DFT results

We ran hybrid DFT (HSE06) on the (100) surface of Bi2O2S in Pnnm (5.7 Å film) and found that its average nearest-neighbour interatomic distance is 2.263 Å, its vertical distance between the film's topmost and bottommost nuclei is 6.120 Å and its closest atom–atom distance is 2.100 Å.
We ran hybrid DFT (HSE06) on the (010) surface of ZnTiO3 in Cmc21 (13.7 Å film) and found that its average nearest-neighbour interatomic distance is 1.887 Å, its vertical distance between the film's topmost and bottommost nuclei is 11.84 Å and its closest atom–atom distance is 1.844 Å.
We ran hybrid DFT (HSE06) on a (11-20) slab of KScSeTe in R3m, rhombohedral (8.2 Å thin film) and found that its average nearest-neighbour interatomic distance is 2.821 Å, its vertical distance between the film's topmost and bottommost nuclei is 6.941 Å and its closest atom–atom distance is 2.570 Å.
We ran DFT (r2SCAN) on a (110) slab of BeOsSi in I4mm, tetragonal (10.5 Å thin film) and found that its average nearest-neighbour interatomic distance is 2.416 Å, its vertical distance between the film's topmost and bottommost nuclei is 8.475 Å and its closest atom–atom distance is 2.353 Å.
When a (010) film of Al<sub>2</sub>Cu (thickness ≈ 8 Å, indexed as {110} in the underlying cubic cell, Co substituted for the outermost Cu) is calculated with DFT-PBEsol, the average nearest-neighbour interatomic distance is 2.422 Å, the thickness excluding van der Waals radii is 7.187 Å and the substituent–host NN distance in the slab is 2.393 Å.
We ran DFT (r2SCAN) on a (100) slab of ordered In<sub>0.6</sub>Ga<sub>0.4</sub>P<sub>0.2</sub>Sb<sub>0.8</sub> in Imm2, orthorhombic (4.4 Å thin film) and found that its average nearest-neighbour interatomic distance is 2.613 Å, its vertical distance between the film's topmost and bottommost nuclei is 3.461 Å and its closest atom–atom distance is 2.279 Å.
When a (10-10) slab of LaAgAl<sub>4</sub>Ge<sub>2</sub> in R-3m, rhombohedral (6.1 Å thin film) is calculated with DFT-PBEsol, the average nearest-neighbour interatomic distance is 2.584 Å, the vertical distance between the film's topmost and bottommost nuclei is 5.831 Å and the closest atom–atom distance is 2.421 Å.
We ran DFT (r2SCAN) on a (100) slab of Y<sub>4</sub>Ru<sub>3</sub>Ni in I4/mmm, tetragonal (7.1 Å thin film) and found that its average nearest-neighbour interatomic distance is 2.842 Å, its vertical distance between the film's topmost and bottommost nuclei is 4.930 Å and its closest atom–atom distance is 2.734 Å.
When the (001) surface of BaCuAs in P213 (13.2 Å film) is calculated with hybrid DFT (HSE06), the average nearest-neighbour interatomic distance is 2.661 Å, the vertical distance between the film's topmost and bottommost nuclei is 11.97 Å and the closest atom–atom distance is 2.295 Å.
When a (010) film of Nb<sub>5</sub>Ni (thickness ≈ 13 Å, indexed as {110} in the underlying cubic cell, V substituted for the outermost Nb) is calculated with DFT-PBEsol, the average nearest-neighbour interatomic distance is 2.612 Å, the thickness excluding van der Waals radii is 10.61 Å and the substituent–host NN distance in the slab is 2.519 Å.
When a (100) slab of InSnBi in I4mm, tetragonal (5.4 Å thin film) is calculated with DFT (r2SCAN), the average nearest-neighbour interatomic distance is 3.157 Å, the vertical distance between the film's topmost and bottommost nuclei is 3.625 Å and the closest atom–atom distance is 3.024 Å.
We ran DFT (r2SCAN) on a (010) slab of K<sub>2</sub>Ag<sub>2</sub>GeSe<sub>4</sub> in Fddd, orthorhombic (13.7 Å thin film) and found that its average nearest-neighbour interatomic distance is 2.604 Å, its vertical distance between the film's topmost and bottommost nuclei is 13.19 Å and its closest atom–atom distance is 2.349 Å.